Simulation summary

formula, symmetry, functional, result
TiCrF8, P-1, r2SCAN+U+rVV10, magnetisation 0.00 T; lead of parallel spins over the best other order -3 meV per magnetic atom
V3Li2O5, P4_2/m, r2SCAN+U, bulk modulus 165 GPa
Sm4SeS3, C2/m, r²SCAN, energy of formation -2.25 eV/atom
Ga3MnO6, P-1, r2SCAN+U, density 5.58 g/cm³; energy above competing phases 15 meV/atom